We ran LAK on r²SCAN geometries on an O atom (bonded to 3 Ga; 2.17 Å from the defect) at an O vacancy (charge +2; the missing O was bonded to 1 In, 1 Ga and 1 Zn; nearest metals Ga at 2.0 Å, Zn at 2.1 Å, In at 2.3 Å, Ga at 2.6 Å and Ga at 3.3 Å) in amorphous InGaZnO4 with a low mass density of 5.53 g cm⁻³ (remark: such values missed their lab check; a learned potential made the glass; includes a lasting rearrangement of the glass) and found that its C_Q(¹⁷O) is 5.72 MHz.